hexagonal NbN(10-10) grown on LaRh(010) / r2SCAN+rVV10 / work of separation 2.18 J/m² / shortest distance across 2.06 Å / contact potential 2.69 eV
TmTl(100) grown on HoTe(100) / r2SCAN+rVV10 / work of separation 1.50 J/m² / shortest distance across 2.90 Å / contact potential 0.0277 eV
AuSn₄(010) grown on Ba₂SnO₄(001) / r2SCAN+rVV10 (remark: this method failed a lab check: work of separation) / work of separation 0.642 J/m²
P4/nmm ZrSiS(001) on Im-3m W(100) / r2SCAN+rVV10 / work of separation 2.59 J/m² / shortest distance across 2.33 Å / contact potential 0.451 eV
Fm-3m Al(110) on Cmcm V2B3(111) / r2SCAN+rVV10 / work of separation 2.66 J/m² / shortest distance across 2.11 Å / contact potential -0.635 eV
LaTaO₄(100) grown on Cu₃VSe₄(110) / r2SCAN+rVV10 / work of separation 0.788 J/m² / shortest distance across 1.88 Å / interface dipole -0.476 eV
P-4m2 CdZnTe2(100) [zincblende (110)] on F-43m AgI(110) / r2SCAN+rVV10 / work of separation 0.575 J/m² / shortest distance across 2.73 Å / interface dipole -0.257 eV
cubic GeTe(111) grown on InSe(0001) (P-6m2) / r2SCAN+rVV10 / work of separation 0.341 J/m² / shortest distance across 3.32 Å / interface dipole -0.0706 eV
P63/mmc SrAgP(10-12) on P-4m2 Si3Ge(210) [diamond structure (310)] / r2SCAN+rVV10 / work of separation 1.51 J/m² / shortest distance across 2.26 Å / interface dipole -1.77 eV
P63/mmc NiAs(10-11) on P63/mmc MnAs(10-10) / r2SCAN+rVV10 / work of separation 1.86 J/m² / shortest distance across 2.38 Å / contact potential -0.283 eV
Ta₄AlC₃(0001) grown on Ru(0001) / r2SCAN+rVV10 / work of separation 5.78 J/m² / shortest distance across 2.53 Å / contact potential -0.208 eV
R-3c ZnCO3(10-14) on P42/m La2Pd2O5(111) / r2SCAN+rVV10 / work of separation 1.29 J/m² / shortest distance across 1.99 Å / interface dipole 0.936 eV
Pt₃Te₄(0001) grown on ScRh₃(111) / r2SCAN+rVV10 / work of separation 2.15 J/m² / shortest distance across 2.48 Å / contact potential 0.511 eV
WB(001) grown on TeO₂(101) / r2SCAN+rVV10 (remark: this method failed a lab check: work of separation) / work of separation 1.38 J/m²
Ag(001) in contact with quartz-type GeO₂(0001) / r2SCAN+rVV10 (remark: this method failed a lab check: a work of adhesion's change between two substrates) / work of separation 0.440 J/m² / work of adhesion (at most twice the metal's surface energy) 0.444 J/m² / contact angle 131 degrees
TiRe(111) grown on Cr₂AlC(0001) / r2SCAN+rVV10 / work of separation 5.07 J/m² / shortest distance across 2.36 Å / contact potential -0.298 eV
RbGeI₃(100) grown on Ge(100), coincidence cell 2 / r2SCAN+rVV10 / work of separation 0.643 J/m² / shortest distance across 2.50 Å / interface dipole 1.04 eV
Cu₂CdSnTe₄(101) grown on Sn₂S₃(101) / r2SCAN+rVV10 / work of separation 0.268 J/m² / shortest distance across 2.68 Å / interface dipole 0.440 eV
MgSc₂S₄(110) grown on CuAlSe₂(110) / r2SCAN+rVV10 / work of separation 0.654 J/m² / shortest distance across 2.21 Å / interface dipole -0.496 eV
Tb(10-10) grown on hexagonal Si₃N₄(10-10) / r2SCAN+rVV10 (remark: this method failed a lab check: work of separation) / work of separation 3.21 J/m²
ZrSe₂(0001) grown on SnO₂(100) / r2SCAN+rVV10 / work of separation 0.307 J/m² / shortest distance across 3.10 Å / interface dipole -0.525 eV
Zr₅Ge₃(10-10) grown on CoB(210) / r2SCAN+rVV10 / work of separation 4.15 J/m² / shortest distance across 2.30 Å / contact potential -1.88 eV
MgSe(100) grown on V₂MoO₈(100) / r2SCAN+rVV10 / work of separation 0.923 J/m² / shortest distance across 1.99 Å / interface dipole -1.34 eV
AgAlS₂(101) grown on PbZrO₃(001) / r2SCAN+rVV10 / work of separation 1.45 J/m² / shortest distance across 1.76 Å / interface dipole 2.27 eV